* CdCsIBr2 (P4/mmm): DFT (r2SCAN) (remark: doubtful: the cell and its end members may not have kept one structure) enthalpy of mixing ΔH_mix from the Pm-3m end members CsCdBr3 and CsCdI3 10.49 meV atom⁻¹
* CdCsI2Br (P4/mmm): MACE-MPA-0 (machine-learned potential) (remark: doubtful: the cell and its end members may not have kept one structure) enthalpy of mixing ΔH_mix from the Pm-3m end members CsCdBr3 and CsCdI3 4.402 meV atom⁻¹